Computed values

Within DFT-r2SCAN, NaBaScSi2O7 [P21/m] is found to have an absolute value of the nuclear quadrupole coupling constant of barium of 32.7 MHz, a highest zero-field quadrupole resonance frequency of the Ba nuclei of 18.3 MHz, a scandium electric field gradient (V_zz) of 0.76 ×10²¹ V/m², an electric field gradient asymmetry η at the scandium nucleus of 0.85, an absolute value of the nuclear quadrupole coupling constant of scandium of 4.02 MHz and a highest zero-field quadrupole resonance frequency of the Sc nuclei of 0.794 MHz.
Within DFT-r2SCAN, Ti2RbSbO6 [C2/c] is found to have a volume per atom of 17.3 Å^3/atom.
Within DFT-r2SCAN, GaPt2Ti3 [P4/mmm] is found to have a width of the energy range where the principal components of Re ε differ in sign of 0.00 eV and an average interband contribution to Im(ε) in the 800–2500 nm range of 34.
Within DFT-r2SCAN, SnCuCe [P6_3mc] is found to have a stiffness matrix element C11 of 146 GPa, a stiffness matrix element C12 of 47.9 GPa, a stiffness matrix element C13 of 49.1 GPa, a stiffness matrix element C33 of 69.1 GPa and a stiffness matrix element C44 of 57.9 GPa.